crystal; space group; system; method; remark; result
Pb3HgS2Se2; R3m; -; DFT-PBEsol; doubtful: the cell is unstable against strain in DFT; "elastic stiffness constant C11 58.04 GPa; elastic stiffness constant C12 76.48 GPa; elastic stiffness constant C13 48.24 GPa; elastic stiffness constant C33 80.88 GPa; elastic stiffness constant C44 -18.56 GPa"
As3BN4; P-43m, No. 215; -; DFT (r2SCAN); -; D(E) averaged from about 0.2 eV below to about 0.2 eV above EF 0.524 states/eV per atom
BeZnPb2Sb3P; P1, No. 1; -; hybrid DFT (HSE06); -; calculated band gap 0.0 eV
LaHg3Al; I4mm; on the lattice of LaZn3Al; DFT-PBEsol; -; softest optical mode frequency at q = 0 (negative if unstable) 37.57 cm⁻¹
In3Ga4P4As3; R3m; -; PET-OMat-S (machine-learned potential); -; bulk modulus B 60 GPa
gallium vanadate; Cmcm, No. 63; -; PET-OMAD-S (machine-learned potential); -; "VRH shear modulus G 57.62 GPa; Young's modulus (Voigt–Reuss–Hill average) 144.7 GPa; highest Γ-point phonon frequency of the simulation cell 941.8 cm⁻¹; isotropic Poisson ratio (VRH) 0.256; polycrystalline longitudinal sound velocity 6.288 km/s; vt (polycrystal) 3.600 km/s"
BTeF; Amm2, No. 38; -; PET-MAD-S 1.6+D3(BJ) (machine-learned potential); -; V/N 24 Å³ per atom
Ta3PtB4; Pmmm, No. 47; -; PET-OMat-S (machine-learned potential); -; ΔEf -0.7 eV atom⁻¹
Sc4Cu3Ag; Im-3m, No. 229; -; DFT-PBEsol; -; "ρ_calc 5.722 g cm⁻³; ⟨dNN⟩ 2.825 Å; length of lattice vector a 6.524 Å; mean nearest-neighbour (NN) distance of silver for a coordination number of 8 2.825 Å; mean nearest-neighbour (NN) distance of copper for a coordination number of 8 2.825 Å"
Zn2Si2PAs3; C2; +3% biaxial strain in the (001) plane, other dimensions held; DFT (r2SCAN); -; "softest optical mode frequency at q = 0 (negative if unstable) 89.61 cm⁻¹; average high-frequency dielectric constant 11.01; polarization-averaged long-wavelength refractive index 3.319"
KF2; I4/mmm, No. 139; -; DFT (r2SCAN); -; V/N 16 Å³ per atom
In3Al3Sb2As4; P3m1; at 4 GPa; DFT-PBEsol; -; V/N 26 Å³ per atom